DFT results

- Heusler ScPd2Al [Fm-3m]: r²SCAN near-Fermi-level density of states (DOS, window half-width ≈ 0.2 eV) 0.448 states/eV per atom, average Fermi velocity 6.727 10⁵ m/s